DFT results

Formula  Case  Theory  Remark  Result
α-cristobalite SiO$_2$(101) with a single-silanol density of 4.9 nm⁻²  reaction Mg-O-H* + Sn(NMe2)4 → Mg-O-Sn(NMe2)3* + HNMe2 (next cycle's ligand exchange; following O-H* + MgCp2 → O-Mg(C5H5)* + CpH and then O-Mg(C5H5)* + H2O → O-Mg(OH)* + CpH; the grafted Mg is bonded to two O and one OH of the surface), cell area 1.63 nm²  r2SCAN+rVV10  the reference surface relaxed to a lower form; the starting fragment isn't quite the equation's  highest occupied level of the slab (before the step, relative to vacuum) -7.04 eV; lowest unoccupied level of the slab (before the step, relative to vacuum) -1.30 eV; highest occupied level of the slab (after the step, with any gaseous product gone, relative to vacuum) -4.82 eV; lowest unoccupied level of the slab (after the step, with any gaseous product gone, relative to vacuum) -1.44 eV
β-Si3N4(0001) with 6.0 NH2 and 6.0 NH per nm²  reaction N-SiH2Cl* + N → N-SiHCl* + NH (hydrogen abstraction by a radical; following N-H* + SiH2Cl2 → N-SiH2Cl* + HCl; the grafted Si is bonded to one NH of the surface), 1.50 nm² cell  r2SCAN+rVV10  -  highest occupied level of the slab (before the step, relative to vacuum) -4.70 eV; lowest unoccupied level of the slab (before the step, relative to vacuum) -0.74 eV; change in the cell's outward dipole (at the transition state, from the surface before the step) -0.11 e Å
dimerized Si$_{0.5}$Ge$_{0.5}$(100)-(2×1) with all dimer atoms singly capped by hydrogen  etch step (*Ge)2(*GeH)SiH + HCl(g) → (*Ge)(*GeH)SiHCl + *GeH (HCl breaking the Si-Ge back bond), central Si with r(Si–H) = 1.49 Å and r(Si–Ge) = 2.38, 2.39, 2.45 Å before reaction, scissile bond 2.38 Å, A$_{cell}$ = 1.22 nm²  r2SCAN+rVV10  its k-points omit Γ, so the gap may be too wide; one random arrangement of the alloy  highest occupied level of the slab (before the step, relative to vacuum) -5.06 eV; lowest unoccupied level of the slab (before the step, relative to vacuum) -3.38 eV
hydroxylated monoclinic ZrO2(001), with 7.5 bridging OH per nm²  reaction O-H* + ZnEt2 → O-ZnEt* + C2H6 (first ligand exchange), 1.07 nm² cell  r2SCAN+rVV10  -  highest occupied level of the slab (before the step, relative to vacuum) -7.10 eV; lowest unoccupied level of the slab (before the step, relative to vacuum) -2.70 eV; change in the cell's outward dipole (at the transition state, from the surface before the step) 0.04 e Å
hydroxylated α-Al$_2$O$_3$(0001) surface bearing 15.3 bridging OH per nm²  reaction O-H* + O-In(OH)2* → (O)2In(OH)* + H2O (condensation; following O-H* + InMe3 → O-InMe2* + CH4 and then O-InMe2* + H2O → O-InMe(OH)* + CH4 and then O-InMe(OH)* + H2O → O-In(OH)2* + CH4; the grafted In is bonded to one O and two OH of the surface), cell area 1.37 nm²  r2SCAN+rVV10  -  highest occupied level of the slab (after the step, with any gaseous product gone, relative to vacuum) -5.69 eV; lowest unoccupied level of the slab (after the step, with any gaseous product gone, relative to vacuum) -1.87 eV; change in the cell's outward dipole (after the step, with any gaseous product gone, from the surface before the step) 0.04 e Å
Ge(111):H (1 H per top Ge)  etch step (*Ge)3GeH + I(g) → (*Ge)3Ge• + HI(g) (I• taking H), cell area 1.25 nm²  r2SCAN+rVV10  its k-points omit Γ, so the gap may be too wide  highest occupied level of the slab (before the step, relative to vacuum) -4.69 eV; lowest unoccupied level of the slab (before the step, relative to vacuum) -3.20 eV; highest occupied level of the slab (after the step, with any gaseous product gone, relative to vacuum) -4.71 eV; lowest unoccupied level of the slab (after the step, with any gaseous product gone, relative to vacuum) -4.16 eV
H-terminated Si(100)-(2×1) with one H per dimer atom  reaction Si-H* + SiH3Me → Si-SiH2Me* + H2 (ligand exchange on a hydrogen-ended surface), cell area 1.18 nm²  r2SCAN+rVV10  its k-points omit Γ, so the gap may be too wide  highest occupied level of the slab (before the step, relative to vacuum) -5.25 eV; lowest unoccupied level of the slab (before the step, relative to vacuum) -3.56 eV; highest occupied level of the slab (after the step, with any gaseous product gone, relative to vacuum) -5.09 eV
OH/H-terminated AlN(10$\bar{1}$0) (one OH per surface Al, one H per surface N)  etch step *Al + *OH + HF(g) + HF(g) → *Al-F + HF(g) + H2O(g) (HF turning OH into H2O, with a second HF as the proton's relay), cell area 0.93 nm²  r2SCAN+rVV10  the surface is metastable, as it has a lower form  highest occupied level of the slab (after the step, with any gaseous product gone, relative to vacuum) -7.17 eV; lowest unoccupied level of the slab (after the step, with any gaseous product gone, relative to vacuum) -2.06 eV; change in the cell's outward dipole (after the step, with any gaseous product gone, from the surface before the step) -0.11 e Å